We ran r2SCAN+rVV10 on HgCdI<sub>4</sub> (No. 115) and found that its electron effective mass is 0.29 m_e.
When TlGd(PO<sub>4</sub>)<sub>2</sub> (No. 119) is calculated with r²SCAN, the electron effective mass is 0.56 m_e.